cubic GaP, Mg_Ga-V_P complex, lowest-energy configuration for each charge state / HSE06 hybrid DFT (remark: not checked against measurements) / relaxation volume in charge state 0: -6.4 Å^3 / minimum dE_f/dε over defect orientations for biaxial tensile strain in the (001) plane, charge state 0: 33 meV/% / maximum dE_f/dε over defect orientations for biaxial tensile strain in the (001) plane, charge state 0: 55 meV/% / rate of change of the formation energy with uniaxial-stress tensile strain along [110], q = 0, lowest value over orientations: 1 meV/% / rate of change of the formation energy with uniaxial-stress tensile strain along [110], q = 0, highest value over orientations: 43 meV/%
gaseous Nb(SiMe3)Cl4, name: tetrachloro(trimethylsilyl)niobium / binary-encounter-Bethe (BEB) theory on G0W0 levels//ωB97X-D3(BJ) (remark: not checked against measurements) / Maxwellian-averaged ionization rate coefficient at an electron temperature of 2 eV: 7.4e-16 m³/s / Maxwellian-averaged ionization rate coefficient at an electron temperature of 3 eV: 6.5e-15 m³/s / Maxwellian-averaged ionization rate coefficient at an electron temperature of 5 eV: 4.4e-14 m³/s / Maxwellian-averaged ionization rate coefficient at an electron temperature of 10 eV: 2.3e-13 m³/s
Si monovacancy near the interface between Al₂O₃ and Si(001), 3.0 Å into the Si from interface 2, the lower (001) face of Si against Al2O3, at a site bonded to 4 Si / HSE06 hybrid DFT (remark: one site in one model; a broken-symmetry spin state; this method missed its lab check; includes rebonding) / energy level above the valence band of silicon for a vertical change of charge state from 0 to -1: 0.99 eV / E_relax after vertical transition (0 → -1): 0.30 eV / energy level above the valence band of silicon for a vertical change of charge state from -1 to 0: 0.07 eV / E_relax after vertical transition (-1 → 0): 0.62 eV / mass-weighted distortion ΔQ (0/-1): 12.6 amu^½ Å
gaseous TiH2Cl2, name: dichlorodihydridotitanium / binary-encounter-Bethe (BEB) theory on G0W0 levels//ωB97X-D3(BJ) (remark: not checked against measurements) / maximum total EI cross section: 11.1 Å² / electron energy at the ionization cross section maximum: 70 eV